Calculated properties

Formula  Space group  Functional  σ_abs/V for a small spherical nanoparticle in water at λ = 400–700 nm [μm²/μm³]  σ_abs/V for a small spherical nanoparticle in water at λ = 700–1350 nm [μm²/μm³]
Rh7Sn3  C2/m  DFT (r2SCAN)  13  3.2
Ca2HfTiP4  P2/m  DFT (r2SCAN)  15  5.2
SrPdZn2Sn  Imm2  DFT (r2SCAN)  24  5.3
Mg4RhCu3  P4/mmm  DFT (r2SCAN)  20  3.1
CsCl-type GdCd  Pm-3m  DFT (r2SCAN)  22  6.7
Y3Cu4Ga4  Immm  DFT (r2SCAN)  20  6.8
SrMg2Si2  I4/mmm  DFT (r2SCAN)  11  2.6
LaRh2B2N  I4/mmm  DFT (r2SCAN)  12  5.3